Calculated properties

1. HfZrO4 in Pc, W incorporated on the Hf sublattice, polar orthorhombic phase, Hf and Zr in alternate (001) planes, charge -1, spin 3/2, about C1 symmetry, nucleus: O with 1 Hf at 2.03 Å and 2 Zr at 2.03 to 2.14 Å, 2.8 Å from the atom with the most spin: r2SCAN on HSE06 geometries (remark: in a test radical the isotropic part was over 25% off the all-electron value) isotropic ¹⁷O hyperfine constant A_iso -10.4 MHz, anisotropic ¹⁷O hyperfine coupling constant b (A∥ = a + 2b) -1.02 MHz
2. beta-Ga2O3, Zn–Hf complex (Zn_Ga–Hf_Ga), charge +1, spin 1/2, on the Ga site with 4 O at a mean 1.84 Å and the Ga site with 6 O at a mean 2.00 Å, about C1 symmetry, nucleus: O with 3 Ga at 1.87 to 2.03 Å, 2.38 Å from the atom with the most spin: r2SCAN on HSE06 geometries (remark: in a test radical the isotropic part was over 25% off the all-electron value) isotropic ¹⁷O hyperfine constant A_iso -62.7 MHz, anisotropic ¹⁷O hyperfine coupling constant b (A∥ = a + 2b) -45.2 MHz
3. monoclinic HfO2, Ir incorporated on the Hf sublattice, charge 0, spin 1/2, about C1 symmetry, nucleus: O with 3 Hf at 2.08 to 2.13 Å, 2.67 Å from the atom with the most spin: HSE06 hybrid DFT isotropic ¹⁷O hyperfine constant A_iso -26.3 MHz, anisotropic ¹⁷O hyperfine coupling constant b (A∥ = a + 2b) -10.3 MHz, nuclear quadrupole coupling constant of ¹⁷O 1.08 MHz, quadrupolar asymmetry parameter ηQ 0.58, Voronoi spin population of the atom 0.065 electrons, PAW-sphere s spin population of the atom 0.003 electrons
4. bixbyite In2O3 in Ia-3, Mg–Al complex (Mg_In–Al_In), charge 0, spin 1/2, on the In site with 6 O at a mean 2.18 Å and the In site with 6 O at a mean 2.19 Å, about C1 symmetry, nucleus: O with 1 Al at 1.93 Å, 2 In at 2.25 to 2.26 Å and 1 Mg at 2.28 Å, 2.54 Å from the atom with the most spin: DD-PBE0 on HSE06 geometries (remark: a lower, rearranged state exists) isotropic ¹⁷O hyperfine constant A_iso -22.3 MHz, anisotropic ¹⁷O hyperfine coupling constant b (A∥ = a + 2b) -24.4 MHz, nuclear quadrupole coupling constant of ¹⁷O -3.65 MHz, Voronoi spin population of the atom 0.146 electrons